Calculated properties

## amorphous SiOCN with 11% H (modelled as Si40O40N18C10H14), reaction Si-C + H2O → Si-OH + H-C of one molecule with one Si-C bond, at one 1.88 Å bond picked as typical, with the attacked Si bonded to 2 O, 1 N and 1 C, and the leaving C to 2 H and 2 Si at angles of 106°, 106° and 129° to the bond
r2SCAN+rVV10 results
remark: not checked against measurements; the glass is a bond-switching model
initial-state energy (molecule next to the bond) referenced to the free gas and the bare glass: -0.43 eV

## organosilica glass (SiCOH) with Si:CH3 = 3:2 (model composition Si27C18O45H54), reaction Si-CH3 + HF → Si-F + CH4 of one molecule with one Si-CH3 bond, at one 1.83 Å Si–C linkage selected for a low-energy saddle point, target Si bonded to 3 O and 1 C, leaving C to 3 H and 1 Si, with Si–C–X angles of 110°, 111° and 113°
r2SCAN on r2SCAN+rVV10 geometries results
remark: not checked against measurements; the glass is a bond-switching model
initial-state energy (molecule next to the bond) referenced to the free gas and the bare glass: -0.33 eV

## non-crystalline SiCN hydrogenated to 39 at.% H (cell formula Si36N22C28H54), reaction Si-H + HF → Si-F + H2 of one molecule with one Si-H bond, for one typical Si–H bond of length 1.47 Å, with Si bound to 1 H and 3 N and the departing H bound to 1 Si
r2SCAN on r2SCAN+rVV10 geometries results
remark: not checked against measurements; the glass is a bond-switching model
initial-state energy (molecule next to the bond) referenced to the free gas and the bare glass: -0.36 eV